| Formula | Symmetry | System | Functional | Remark | Work function Φ [eV] |
|---|---|---|---|---|---|
| barium palladium phosphide (BaPdP) | - | (112̄0) thin film, around 8 Å in thickness, indices relative to the ordered structure's axes, outermost Ba exchanged for Ca | r2SCAN | - | 3.90 |
| HfZrSn | P-62m | (10-10) surface, 13.3 Å film | TM | - | 3.92 |
| Mg4La5Al | P4/mmm | (110) surface, 5.5 Å film | BLYP | - | 1.84 |
| cubic intermetallic TaIrZn₂ | F4̄3m | (110) surface plane, 10.9 Å thick | HSE06 | doubtful | 4.56 |